Calculated properties

C30H20OTe (P-1) | r2SCAN+D3(BJ) (remark: without LO-TO splitting) | highest phonon wavenumber at q = 0 (without LO–TO splitting): 3248 cm^-1
C$_{6}$H$_{7}$NO$_{3}$ (P2$_{1}$/m, monoclinic), at 6 GPa | PET-OMAD-S+D3(BJ) (machine-learned potential) (remark: without LO-TO splitting) | highest phonon wavenumber at q = 0 (without LO–TO splitting): 3201 cm^-1
Ag$_{8}$Ge (I4/mmm, tetragonal) | PET-MAD-S 1.6 (machine-learned potential) (remark: without LO-TO splitting) | highest phonon wavenumber at q = 0 (without LO–TO splitting): 140 cm^-1
MoW$_{4}$Nb$_{3}$ (P4/mmm, tetragonal) | PET-OMat-S (machine-learned potential) (remark: without LO-TO splitting) | highest phonon wavenumber at q = 0 (without LO–TO splitting): 263 cm^-1